formula	space group	case	method	density of states within about 0.2 eV of the Fermi level [states/eV per atom]	mean Fermi velocity [10⁵ m/s]	shear modulus (Hill average) [GPa]	Young's modulus (Hill average) [GPa]	elastic constant C11 [GPa]	elastic constant C12 [GPa]	experiment
TiN (titanium nitride)	Fm-3m, no. 225	in the unit cell of HfN	DFT (PBEsol)	0.540	5.832	106.6	244.2	214.3	64.89	unstrained TiN (Fm-3m): shear modulus 176.2 GPa, Young's modulus 345 GPa; unstrained TiN (cubic, Fm-3m): C11 631 GPa, C12 165 GPa